Simulation summary

With DFT (PBEsol), we obtain for ClF5Tl2V [I4mm] (remark: doubtful: the cell and its end members may not have kept one structure) a mixing enthalpy with respect to Fm-3m Tl2VF6 and Fm-3m Tl2VCl6 of 5.352 meV per atom.
Calculations on a (11-20)-oriented surface of BaCdOPo [P63mc] (4.5 Å film) with HSE06 hybrid DFT yield a calculated bandgap of 2.79 eV.
Calculations on Cd substituting for Bi (site 1 of 2) in CaBi2RuO6 [R3] (1 in 6) with DFT (PBEsol) yield an electronic DOS in a window of about ±0.4 eV centered on the Fermi energy of 0.332 states/eV per atom, an electron spin polarization in an energy window around EF of -61.64 %, a total spin moment per cell of 7 Bohr magnetons and a maximum local spin moment of 1.370 Bohr magnetons.
Calculations on TaNbRu [Fmm2] with HSE06 hybrid DFT yield a calculated bandgap of 0.00 eV.
With vdW-DF3-opt2, we obtain for a Zn atom occupying an Ag lattice site in AgBaFTe [P4/nmm] (1 in 8) a calculated largest Eg near the Fermi energy of 1.248 eV and a calculated E_gap (HOMO-LUMO) of 0.000 eV.
With r²SCAN+SOC, we obtain for the (010) surface of Hf3TaNb2C6 [C2/m] (4.8 Å film) an E_vac − EF of 3.75 eV.
With PET-OMat-S (machine-learned potential), we obtain for the (11-20) surface of Ir2Rh7 [P-31m] (9.3 Å film) a surface energy of 2.40 J/m^2.
With DFT (PBEsol), we obtain for Ga3NbTi4 [I4/mmm] (remark: without LO-TO splitting) a highest Γ-point phonon frequency of 285 cm⁻¹.
With r2SCAN meta-GGA, we obtain for a Mo atom occupying a Ta lattice site (site 3 of 3) in O6Ta3W [R3] (1 in 12) (remark: doubtful: the cells may differ in a second way, such as a distortion that only some of them made, so their differences needn't come from the stated change) a lattice parameter along the a axis of 4.818 Å, a c lattice constant of 16.81 Å and a volumetric strain based on volume per atom of 0.121 %.
With DFT-LDA, we obtain for a neutral N interstitial in BaPd2Bi3 [R-3m] (24-atom cell, from the pure elements) (remark: doubtful: it includes the strain energy of another functional's geometry) a defect formation energy of 2.69 eV.
With r2SCAN meta-GGA, we obtain for Pd5PtSn8 [P2/m] (remark: doubtful: it includes the strain energy of another functional's geometry) a mixing enthalpy with respect to R-3m Pt3Sn4 and R-3m Pd3Sn4 of 0.885 meV per atom.
With HISS, we obtain for a (101)-oriented surface of B11 AgTi [P4/nmm] (8.1 Å film) (remark: doubtful) an electronic DOS in a window of about ±0.2 eV centered on the Fermi energy of 0.538 states/eV per atom.
Calculations on the (110) surface of CaRhN [P4/mmm] (7.5 Å film) with r²SCAN+SOC yield a calculated bandgap of 0.00 eV.
Calculations on GaS2SbTe [Cc] with r2SCAN meta-GGA yield a hole eff. mass (directional harmonic avg.) of 0.373 m_e.
Calculations on a (001)-oriented surface of InSTe [Cmcm] (14.2 Å film) with r2SCAN meta-GGA (remark: doubtful: it includes the strain energy of another functional's geometry) yield a surface energy of 0.20 J/m^2.
As measured, undoped LaGaO3 (orthorhombic perovskite, Pnma) has a band gap of 4.4 eV. With HSE06 hybrid DFT, we obtain for an Er atom occupying a La lattice site in orthorhombic lanthanum gallate (1 in 8) (remark: doubtful) a calculated largest Eg near the Fermi energy of 5.505 eV.
Calculations on P substituting for N (site 3 of 3) in Ti6CN5 [P-3m1] (1 in 20) with r2SCAN meta-GGA yield a ΔE_sub of 4.15 eV.
Calculations on InBi3Te4 [I4/mmm] with LAK (remark: doubtful) yield an electronic DOS in a window of about ±0.4 eV centered on the Fermi energy of 0.458 states/eV per atom.
With HSE06 hybrid DFT, we obtain for a neutral B vacancy (site 1 of 3) in B5H3O11Sr2 [C2] (42-atom cell) a mean outward NN displacement Δr around the defect of 0.217 Å and a maximum host-atom displacement of 0.282 Å.
With HSE06+BSE, we obtain for a slab cut parallel to the (001) plane of BaMgS2 (about 9 Å thick (on the ordered crystal's own axes), with Ca for the outermost Ba) a binding energy of the lowest zero-momentum exciton of 0.819 eV and a first bright exciton energy EX of 2.387 eV.
Calculations on a Se atom occupying a Sb lattice site in BrCdSbSr [R-3m] (1 in 8) with PET-OMat-S+D3(BJ) (machine-learned potential) yield a ΔE_sub of -0.81 eV.
Calculations on BaPb3O4 [Pm] with r²SCAN+D3(BJ) yield an average electron effective mass of 0.42 m_e.
With DFT (PBEsol), we obtain for a (10-10)-oriented surface of Al3CoNi2Zr3 [P-62m] (17.6 Å film) an E_vac − EF of 3.79 eV.
Calculations on the (11-20) surface of HgZn2S2Se [P3m1] (9.9 Å film) with HSE06 hybrid DFT yield an electron affinity of 4.06 eV.
Calculations on a (001)-oriented surface of Mo8Nb2W [C2/m] (13.6 Å film) with r²SCAN+SOC (remark: doubtful: it includes the strain energy of another functional's geometry) yield a surface energy of 3.33 J/m^2.
Calculations on PdSiZr [P-62m] with r2SCAN meta-GGA yield an E_f of -1.00 eV atom⁻¹.
With PBEsol+D3(BJ)+SOC, we obtain for a Ga atom occupying a Nb lattice site in Au2Nb [P6/mmm] (1 in 9) (remark: doubtful) a ΔE_sub of 1.28 eV.
With r2SCAN meta-GGA, we obtain for a (11-20)-oriented surface of Ca4LaSr2 [P3m1] (5.8 Å film) a calculated bandgap of 0.00 eV.
With r²SCAN+SOC, we obtain for a (100)-oriented surface of MoPt4 [I4/m] (6.2 Å film) a calculated bandgap of 0.00 eV.
With r2SCAN meta-GGA, we obtain for a neutral O vacancy in InNOZn [Pca21] (32-atom cell) a mean outward NN displacement Δr around the defect of -0.055 Å and a maximum host-atom displacement of 0.307 Å.
Calculations on CoNiRu2Si4Sr4 [I-42m] with r2SCAN meta-GGA yield a B0 of 39 GPa.
Calculations on a (100)-oriented surface of AlBaInPd2 [P4/nmm] (6.8 Å film) with mBEEF yield an E_vac − EF of 3.50 eV.